Simulation summary

We ran DFT (PBE) on ordered In0.5Ga0.5As0.5Sb0.5 in P3m1 and found that its density of states within about 0.4 eV of the Fermi level is 0.100 states/eV per atom.
We ran DFT (PBE) on substitutional F on the O site in periclase (magnesia) (1 out of 27) and found that its lattice constant a is 4.276 Å, its mean distance from the doped site to its 6 nearest neighbours is 2.240 Å and its change in volume per atom is 2.070 %.
We ran PET-OMat-S (machine-learned potential) on thiospinel zinc thiochromite and found that its formation energy is -0.8 eV per atom.
When In16O23N in P1 is calculated with DFT (r2SCAN), the largest spin moment on one atom is 0.672 μB.
We ran optB88-vdW on a (110)-oriented surface of intermetallic V2W3 in C2/m (thickness t = 8.2 Å) (remark: doubtful: it includes the strain energy of another functional's geometry) and found that its surface energy is 3.5 J/m².
When a (100)-oriented surface of C54 titanium digermanide (thickness t = 3.8 Å) is calculated with DFT (PBE), the calculated band gap is 0.0 eV. In the lab, bulk TiGe2 (Fddd) shows a band gap of 0 eV (metallic, no gap).
We ran DFT (PBEsol) on a (100)-oriented surface of ordered Hf0.5Zr0.5As2 in Pmn2_1 (thickness t = 5.5 Å) and found that its surface energy is 1.5 J/m².
When a 2D slab of ordered In0.75Ga0.25Se in Cm (1L nanosheet) is calculated with HSE06@PBE, the calculated band gap is 2.3 eV.
We ran DFT (PBEsol) on ordered Zr0.5Hf0.5C in P4/mmm and found that its density of states within about 0.4 eV of the Fermi level is 0.154 states/eV per atom.
When a (110)-oriented surface of intermetallic TiNbRu2 in P4/mmm (thickness t = 8.7 Å) is calculated with MACE-MPA-0 (machine-learned potential), the surface energy is 2.2 J/m².
We ran DFT (PBEsol) on a 2D slab of SnPbO2 (tin lead oxide) and found that its formation energy is -1.2 eV per atom.
We ran DFT-LDA on a (010)-oriented surface of ordered Hg0.4Zn0.6Se0.2Te0.8 in Imm2 (thickness t = 6.5 Å) and found that its surface energy is 0.4 J/m².
We ran MACE-MPA-0 (machine-learned potential) on a neutral missing Se atom (site 2 of 3) in a sheet of Mo3SSe3Te2 (27-atom supercell, referenced to the pure elements) and found that its formation energy is 2.7 eV.
We ran PBE+D3(BJ) on a neutral missing Se atom in 2H-molybdenum(IV) selenide (Se-rich limit, 24-atom supercell) and found that its formation energy is 3.2 eV.
We ran PW91 on a (10-11)-oriented surface of intermetallic CoAl4 in R-3m (thickness t = 9.8 Å) and found that its work function is 3.9 eV.
When Bi substituting for Si (site 1 of 2) in Pd6GeSi2 in P3 (1 in 6) is calculated with revPBE, the density of states within about 0.4 eV of the Fermi level is 0.217 states/eV per atom.
When Te substituting for As in In2AlP2As in P3m1 (1 in 4) is calculated with DFT-LDA (remark: doubtful), the substitution energy is 0.8 eV.
When a 2D slab of TaMoS2Se2 in Cm (2L) is calculated with DFT-LDA, the density of states within about 0.2 eV of the Fermi level is 0.544 states/eV per atom.
We ran HSEsol on a neutral O vacancy (next to 1 Ti) in tetragonal BaTiO3 in P4mm (30-atom cell) (remark: doubtful) and found that its net spin moment of the cell is 2 μB.
When a (11-20)-oriented surface of InGa2As2Sb in P3m1 (thickness t = 4.3 Å) is calculated with DFT (r2SCAN), the calculated smallest direct gap is 1.837 eV.
When the (10-10) surface of MgZnO2 in R-3m (5.2 Å film) is calculated with PBEsol+D3 (remark: doubtful: it includes the strain energy of another functional's geometry), the surface energy is 2.6 J/m².
We ran DFT (r2SCAN) on Cs3BiAs2F18 in P-3 and found that its energy of mixing from CsAsF6 and CsBiF6 in the R-3 structure is 2.555 meV/atom.
We ran DFT (PBEsol) on Cu3VSeS3 in R3m and found that its hole mass (harmonic mean over directions) is 0.632 m_e and its energy of mixing from Cu3VSe4 and Cu3VS4 in the P-43m structure is -2.308 meV/atom.
When magnesium metagermanate (MgGeO3) in C2/m is calculated with DFT (PBE), the mean electron effective mass is 0.34 electron masses.
We ran DFT (r2SCAN) on a (100)-oriented surface of CaSc2CO2 in I4/mmm (thickness t = 5.9 Å) and found that its work function is 2.6 eV.
When rhombohedral neodymium aluminum oxide is calculated with DFT (PBEsol), the formation energy is -3.4 eV per atom. In experiments on NdAlO3 (R-3c), the formation enthalpy is -1794.1 kJ/mol (perovskite, 298 K).
When Li3GaAl2O6 (lithium gallium aluminum oxide) in C2/m is calculated with revPBE (remark: doubtful: it includes the strain energy of another functional's geometry), the formation energy is -2.3 eV per atom.
We ran DFT (PBE) on substitutional Sn on the Al site (next to 1 Al and 3 Te) in a sheet of ordered AlTe0.5Se0.5 (1 out of 18) and found that its substitution energy is 1.4 eV.
We ran DFT (PBEsol) on Ca3Ag3AsP2 in P-6 and found that its formation energy is -0.8 eV per atom.
We ran DFT (PBE) on a neutral missing Si atom in α-quartz silicon dioxide in P3_121 (27-atom simulation cell) and found that its net spin moment of the cell is 4 μB and its largest spin moment on one atom is 0.744 μB.
When a neutral missing Te atom (site 6 of 8) in Ge2BiSb3Te8 in Pm (28-atom supercell, referenced to the pure elements) is calculated with LAK (remark: doubtful: it includes the strain energy of another functional's geometry), the formation energy is 0.9 eV.
We ran MACE-MPA-0 (machine-learned potential) on SrZrAg2Ga2 in Imm2 and found that its lowest optical phonon at the zone centre (negative if imaginary) is 60.24 cm⁻¹.